bare Cu(111) vs. methylated a-SiO2 as a SiOCH model (2.8 nm⁻² Si-CH3, 1.4 nm⁻² OH), initial uptake of bis(ethylcyclopentadienyl)ruthenium after the inhibitor acetic acid (100 Pa; a layer with a one-molecule gap in each cell wherever it stays, which leaves SiOCH with none), partial pressure of the precursor: 10 Pa; transition-state theory on optB88-vdW//r2SCAN+rVV10 (no better than guessing on published processes) (remark: r2SCAN+rVV10 missed its lab check on sticking probabilities; first steps on ideal surfaces, not a film's selectivity; one patch of a glass that a learned potential made; the slab may have a lower form; this approach missed its lab check on selectivity; uptake on Cu(111) is rough; uptake on SiOCH may be too high); log10 of the uptake rate on Cu(111) over that on SiOCH (250 °C): 1.1; log10 of the uptake rate on Cu(111) over that on SiOCH (350 °C): 0.3